First-principles data

formula & symmetry & case & theory & remark & E$_{form}$ [eV] \\
\hline
Zn$_{3}$AgPt$_{12}$ & P4/mmm & neutral zinc vacancy (V$_{\mathrm{Zn}}$) (site 2 of 2), pure-element reservoirs, 32-atom supercell & r²SCAN & - & 2.08 \\
Ti6C5O & C2/m & neutral C vacancy (site 3 of 3), 36-atom cell, from the pure elements & HSE06 & doubtful: it includes the strain energy of another functional's geometry & 1.13 \\
RhZrAs & F$\bar{4}$3m & neutral rhodium interstitial (Rh$_{\mathrm{i}}$), pure-element reservoirs, 24-atom supercell & PBEsol & - & 2.07 \\
Pb$_{7}$Se$_{6}$Te & P$\bar{1}$ & neutral selenium vacancy (V$_{\mathrm{Se}}$) (site 2 of 3), pure-element reservoirs, 28-atom supercell & PET-OMAD-S (machine-learned potential) & - & 2.21 \\
Ga$_{8}$Cu$_{4}$Y & C2/m & neutral gallium-on-copper antisite defect (Ga$_{\mathrm{Cu}}$), pure-element reservoirs, 26-atom supercell & r²SCAN & - & 1.17 \\
YFrO$_{2}$ & P6$_{3}$/mmc & neutral francium vacancy (V$_{\mathrm{Fr}}$), pure-element reservoirs, 32-atom supercell & r²SCAN+D3(BJ)-ATM & - & 2.51 \\
AlMg$_{3}$Ba$_{2}$ & R$\bar{3}$m & neutral aluminum vacancy (V$_{\mathrm{Al}}$), pure-element reservoirs, 24-atom supercell & PBEsol & - & 0.94 \\
Al$_{2}$RhZr & P4/mmm & neutral zirconium interstitial (Zr$_{\mathrm{i}}$), pure-element reservoirs, 32-atom supercell & HSE06 & doubtful: it includes the strain energy of another functional's geometry & 4.34 \\
Al$_{3}$PdLa$_{3}$Si$_{2}$ & P31m & neutral silicon-on-aluminum antisite defect (Si$_{\mathrm{Al}}$), pure-element reservoirs, 27-atom supercell & HSE06 & doubtful: it includes the strain energy of another functional's geometry & 0.32 \\
PdKCsH$_{2}$ & I4mm & neutral hydrogen vacancy (V$_{\mathrm{H}}$) (5-fold site), pure-element reservoirs, 25-atom supercell & r²SCAN & - & 1.46 \\
Sn$_{2}$Ge$_{3}$C & Cm & neutral carbon vacancy (V$_{\mathrm{C}}$), pure-element reservoirs, 30-atom supercell & r²SCAN+rVV10 & doubtful: it includes the strain energy of another functional's geometry & -1.38 \\
FeAl5 & I4/mcm & neutral Al vacancy (2-fold site), 24-atom cell, Al-rich & r²SCAN+rVV10 & - & 1.78 \\
AuCu5Ga2 & I4/mmm & neutral Ga-on-Cu antisite (next to 8 Cu and 4 Ga), 32-atom cell, from the pure elements & r²SCAN & - & 0.02 \\
Ni$_{2}$PdSe$_{2}$ & C2/m & neutral palladium vacancy (V$_{\mathrm{Pd}}$) (site 1 of 3), pure-element reservoirs, 40-atom supercell & HSE06 & doubtful: it includes the strain energy of another functional's geometry & 0.74 \\
Al$_{4}$CoRh$_{2}$ & P4/mmm & neutral cobalt-on-rhodium antisite defect (Co$_{\mathrm{Rh}}$) (site 2 of 2), pure-element reservoirs, 28-atom supercell & PBEsol & - & 0.98 \\
RuTiZr$_{2}$N$_{4}$ & P2$_{1}$/m & neutral titanium-on-zirconium antisite defect (Ti$_{\mathrm{Zr}}$) (site 1 of 2), pure-element reservoirs, 32-atom supercell & r²SCAN & - & 0.05 \\
Al$_{2}$AuPtCa & P4/nmm & neutral nitrogen interstitial defect (N$_{\mathrm{i}}$), pure-element reservoirs, 30-atom supercell & optB88-vdW & doubtful: it includes the strain energy of another functional's geometry & -0.26 \\
Al$_{2}$GaLa$_{5}$ & I4/mcm & neutral lanthanum vacancy (V$_{\mathrm{La}}$) (6-fold site), pure-element reservoirs, 32-atom supercell & PBEsol & - & 1.44 \\
Ni$_{9}$MoTi$_{2}$ & P4/mmm & neutral nickel vacancy (V$_{\mathrm{Ni}}$) (site 1 of 4), pure-element reservoirs, 48-atom supercell & PET-OMat-S (machine-learned potential) & - & 1.78 \\
HfAgKF$_{6}$ & P312 & neutral helium interstitial defect (He$_{\mathrm{i}}$), pure-element reservoirs, 27-atom supercell & HSE06 & doubtful: it includes the strain energy of another functional's geometry & 0.11 \\
Al$_{3}$B$_{3}$N$_{5}$P & Cm & neutral aluminum-on-boron antisite defect (Al$_{\mathrm{B}}$) (next to 3 N), pure-element reservoirs, 36-atom supercell & LDA & doubtful: it includes the strain energy of another functional's geometry & -1.88 \\
AuRh$_{3}$Y$_{4}$ & P4/mmm & neutral yttrium vacancy (V$_{\mathrm{Y}}$) (8-fold site), pure-element reservoirs, 32-atom supercell & PET-MAD-S 1.6 (machine-learned potential) & - & 3.62 \\
CuMoO4 & Cmcm & neutral Mo vacancy, 36-atom cell, from the pure elements & HSE06 & doubtful: the run may have ended in a false, metastable or unconverged electronic or spin state & 10.37 \\
NbTaAsP & Pc & neutral niobium-on-tantalum antisite defect (Nb$_{\mathrm{Ta}}$) (site 2 of 2), pure-element reservoirs, 32-atom supercell & r²SCAN & - & -0.25 \\